Task: estimate the DD-r²SCAN result for a C interstitial adjacent to the F interstitial in 4H-silicon carbide (space group P6$_{3}$mc) (ground-state configuration in each charge state) (remark: the spin is unsure; not checked against measurements).
Answer: relaxation volume ΔV$_{rel}$ of the -1 charge state, Fermi energy at the valence band edge 17.5 Å^3, relaxation volume in charge state -1 with the Fermi level at the conduction band minimum 17.0 Å^3, sensitivity of the defect formation energy to biaxial tensile strain in the (001) plane, charge state -1, electron chemical potential at the VBM -481 meV/%, rate of change of the formation energy with uniaxial-stress tensile strain along [100], q = -1, Fermi energy at the valence band edge, lowest value over orientations -298 meV/% and max. dE_f/dε over orientations (uniaxial stress ∥ [100], tensile ε > 0, q = -1, E$_{F}$ = E$_{VBM}$) -139 meV/%

Task: estimate the DD-r²SCAN result for a Ge substitutional on Al adjacent to a Ge substitutional on Al in corundum (aluminum oxide) (ground-state configuration in each charge state) (remark: the pair may not be bound; not checked against measurements).
Answer: relaxation volume ΔV$_{rel}$ of the -2 charge state, Fermi energy at the valence band edge 24.4 Å^3, relaxation volume in charge state -2 with the Fermi level at the conduction band minimum 8.3 Å^3, sensitivity of the defect formation energy to biaxial tensile strain in the (001) plane, charge state -2, electron chemical potential at the VBM -1046 meV/%, rate of change of the formation energy with uniaxial-stress tensile strain along [100], q = -2, Fermi energy at the valence band edge, lowest value over orientations -397 meV/% and max. dE_f/dε over orientations (uniaxial stress ∥ [100], tensile ε > 0, q = -2, E$_{F}$ = E$_{VBM}$) -354 meV/%